Simulation summary

crystal	space group	case	method	result
Ga2N5Sc3	#12	-	DFT-PBE	mean distance from the Ga site to its 6 nearest neighbours 2.195 Å
GeNiSiTa	#6	-	DFT-PBEsol	volume 14.3 Å³/atom
Br2CdF2K2	#123	-	HSE06@PBE	theoretical smallest direct gap 4.691 eV
AlInO6Sc2	#146	(0001) in-plane biaxial strain of -2%	DFT-PBE	lattice constant a 5.162 Å; lattice constant c 14.41 Å; density 4.909 g/cm³; mean distance to the nearest neighbour 1.976 Å; shortest distance from Al to its first shell of neighbours 1.896 Å; longest distance from Al to its first shell of neighbours 1.991 Å